First-principles data

crystal & space group & method & result \\
\hline
BaAu$_2$Zn & R-3m & r2SCAN & real part of the dielectric constant at a wavelength of 633 nm -8.2; ε$_2$ at 633 nm 12 \\
ScTiRuO6 & P-31c & r2SCAN & compression modulus 187 GPa \\
In7AlP8 & F-43m & r2SCAN+rVV10 & energy offset between the first and second valence bands 0.00 eV \\
CdI2-type platinum dioxide & - & r2SCAN+rVV10 & hole effective mass in the ab plane 1.9 m_e; hole effective mass along the c axis 6.6 m_e \\